| compound | symmetry | theory | remark | ΔEf [eV/atom] |
|---|---|---|---|---|
| Ga7P3Sb4 | R3m, rhombohedral | PW91 | doubtful: it includes the strain energy of another functional's geometry | -0.20 |